When the R-3c LaAlO<sub>3</sub>(10-14)/F-43m AlP(110) heterojunction is calculated with r2SCAN+rVV10 with HSE06 band edges, the VBO (LaAlO<sub>3</sub> relative to AlP) is -3.17 eV and the CBO (LaAlO<sub>3</sub> relative to AlP) is -0.188 eV.
When Fm-3m SrO(100) on Pnma CsPbBr3(010) is calculated with r2SCAN+rVV10 with HSE06 band edges, the VBO (SrO relative to CsPbBr<sub>3</sub>) is -0.640 eV and the CBO (SrO relative to CsPbBr<sub>3</sub>) is 2.47 eV.
We ran r2SCAN+rVV10 with HSE06 band edges on Fm-3m NaBr(110) on P-4m2 AlInAs2(100) [zincblende (110)], fit 2 and found that its VBO (NaBr relative to AlInAs<sub>2</sub>) is -3.22 eV and its CBO (NaBr relative to AlInAs<sub>2</sub>) is 0.721 eV.
We ran r2SCAN+rVV10 with HSE06 band edges on the F-43m InP(100)/Cmcm SnSe(010) heterojunction and found that its VBO (InP relative to SnSe) is -0.514 eV and its CBO (InP relative to SnSe) is 0.379 eV.
When the R-3m CdCl<sub>2</sub>(0001)/R-3 MgPSe<sub>3</sub>(0001) heterojunction is calculated with r2SCAN+rVV10 with HSE06 band edges, the VBO (CdCl<sub>2</sub> relative to MgPSe<sub>3</sub>) is -2.23 eV and the CBO (CdCl<sub>2</sub> relative to MgPSe<sub>3</sub>) is -0.374 eV.
We ran r2SCAN+rVV10 with HSE06 band edges on the Fm-3m NaI(100)/I-43m Ca<sub>4</sub>Al<sub>6</sub>O<sub>13</sub>(100) heterojunction and found that its VBO (NaI relative to Ca<sub>4</sub>Al<sub>6</sub>O<sub>13</sub>) is 1.35 eV and its CBO (NaI relative to Ca<sub>4</sub>Al<sub>6</sub>O<sub>13</sub>) is 0.219 eV.
When the R-3c LaAlO<sub>3</sub>(11-20)/R-3 MnTiO<sub>3</sub>(10-14) heterojunction is calculated with r2SCAN+rVV10 with HSE06 band edges, the VBO (LaAlO<sub>3</sub> relative to MnTiO<sub>3</sub>) is -1.28 eV and the CBO (LaAlO<sub>3</sub> relative to MnTiO<sub>3</sub>) is 0.608 eV.
We ran r2SCAN+rVV10 with HSE06 band edges on the F-43m CdS(110)/Cmcm SnSe(010) heterojunction, coincidence cell 2 and found that its VBO (CdS relative to SnSe) is -1.57 eV and its CBO (CdS relative to SnSe) is 0.0533 eV.